Bi3In3La2(112) slab [Pmmm] by RPBE (remark: on (112), O next to La, H to Bi and La) => RPBE activation energy for H2O dissociation from the gas phase 0.40 eV, ΔE‡(H2O* dissociation, RPBE) 0.90 eV, DFT-RPBE transition state energy for dissociative chemisorption of H2O 0.404 eV, final-state energy E_FS for H2O dissociation (adjacent fragments, RPBE) -0.13 eV
Ga4Co3Mn [P4/mmm] by DFT-r2SCAN => modulus of rigidity (G) 72 GPa, Young's modulus 186 GPa
NaInTe2 [R-3m] by r²SCAN+rVV10 => E_f -0.70 eV/atom
CaMo2O4 [Fd-3m], (100) surface by r²SCAN+U => specific surface energy 1.29 J m-2
wurtzite zinc(II) sulfide(10-10) slab [P63mc] by r²SCAN+rVV10 => electron affinity E_ea calculated with a semilocal XC functional 3.58 eV, ionisation potential from a semi-local functional 6.36 eV; vs lab value: ZnS (phase not stated): ionisation energy = 7.5 eV; ZnS (zincblende, F-43m): electron affinity = 3.9 eV
Y2Ga3Al3B8O24 [P1] by DFT-r2SCAN => crystallographic density D_x 4.19 g cm⁻³, E_compound − E_competing phases 5 meV/atom, cohesive energy of the solid 6.47 eV/atom
α-NaMnO2 [C2/m], neutral Mn vacancy, Mn-rich by r²SCAN+U => energy of formation 5.66 eV
CuTa [P4/nmm] by r²SCAN+rVV10 => theoretical E_gap 0.00 eV
IrTmO4 [P2/c] by DFT-r2SCAN (remark: 4f moments left out) => highest magnetic moment on any atom 0.72 μB, μ_0M 0.00 T, Fermi-level spin polarization magnitude 0.00 %, energy of the lowest non-ferromagnetic order relative to the ferromagnetic state -28 meV per magnetic atom
ordered Rb0.5K0.5Te [Pmc21] by DFT-HSE06 => theoretical E_gap 1.57 eV
C3A(01-12) slab [R-3m], atoms: as cut by DFT-r2SCAN => ionisation potential from a semi-local functional 4.91 eV, electron affinity E_ea calculated with a semilocal XC functional 1.11 eV
BiCaO3 [R3] by r²SCAN (on a learned potential's structures, which DFT didn't relax again where its forces were small, with any size correction from that potential's own relaxations) (remark: here with no correction for the supercell's size) => interstitial Cu migration barrier along the lowest-energy path 0.502 eV
VAgK2Se4 [Fddd] by G0W0@r²SCAN (with r²SCAN's spin-orbit coupling added) => theoretical ΔE_g (direct minus fundamental, SOC-corrected G0W0) 0.08 eV
Rh2NiTb2 [Cmce] by DFT-PBEsol => modulus of rigidity (G) 36 GPa, Young's modulus 98 GPa
GaZrHf2N(130) slab [Cmcm] by RPBE => DFT-RPBE adsorption energy E_ads of O -2.769 eV
Zn3Co(213) slab [I4/mmm] by DFT-r2SCAN => work function Φ 4.38 eV
Mn3ReNb2(10-10) slab [P63/mmc] by DFT-r2SCAN => work function Φ 4.05 eV
SnLaO [P4/nmm] by DFT-r2SCAN => E_f -2.32 eV/atom
SrSi7P10 [P1] by DFT-HSE06 => theoretical E_gap 1.36 eV
In2PdCa(010) slab [Cmcm] by DFT-r2SCAN (remark: on (010), nearest to Ca and In) => activation barrier E_a for H2(ads) dissociation calculated with the r2SCAN functional 0.45 eV, DFT-r2SCAN reaction barrier for H2 dissociation starting from the free molecule and clean surface 0.371 eV, E_TS for H2 dissociation in r2SCAN 0.37 eV
Nb3LaO9 [C2/m] by DFT-r2SCAN => atomic volume 14.1 Å³ per atom
TiW3 [Immm] by DFT-r2SCAN => modulus of rigidity (G) 94 GPa, Young's modulus 251 GPa
ordered Mg0.8Hg0.2S [Cmc21] by DFT-r2SCAN => B_0 59 GPa
La5Si3 [C2/m] by DFT-r2SCAN => crystallographic density D_x 5.47 g cm⁻³, E_compound − E_competing phases 15 meV/atom, cohesive energy of the solid 4.87 eV/atom, electronic density of states at the Fermi level N(E_F) 0.88 per eV per atom; vs lab value: La5Si3 (I4/mcm): density = 5.828 g/cm³ (X-ray)
PtMgSi(010) slab [Pnma] by RPA, on RPBE's structures => ΔE_H* (RPA) -0.35 eV, E_ads^RPA(CO) -0.54 eV, ΔE_H* − ΔE_CO* at the RPA level 0.19 eV
Zr4FeN2 [Cmcm] by DFT-r2SCAN => surface energy for the energetically favored orientation and termination 1.85 J m-2
Hg3BeS4 [I-42m] by HSE06 with spin-orbit coupling where it matters, averaged at 300 K, over all directions => average hole effective mass (HSE06) 0.77 m_e
ordered Mg0.8Cd0.2S(11-23) slab [R3m] by DFT-r2SCAN (remark: may be polar) => specific surface energy 0.77 J m-2
RaSi4O9 [P-6c2] by DFT-HSE06 => theoretical smallest direct band-gap energy E_g,dir 6.21 eV
CuPd2Zr [I4/mmm] by DFT-r2SCAN => crystallographic density D_x 9.84 g cm⁻³, E_compound − E_competing phases 23 meV/atom, cohesive energy of the solid 5.06 eV/atom, electronic density of states at the Fermi level N(E_F) 0.39 per eV per atom
SnLiTe2 [C2/c] by DFT-r2SCAN => E_f -0.56 eV/atom
InSc4Te6 [Cmcm] by r²SCAN+rVV10 => crystallographic density D_x 5.63 g cm⁻³, E_compound − E_competing phases 92 meV/atom, cohesive energy of the solid 4.36 eV/atom, electronic density of states at the Fermi level N(E_F) 0.34 per eV per atom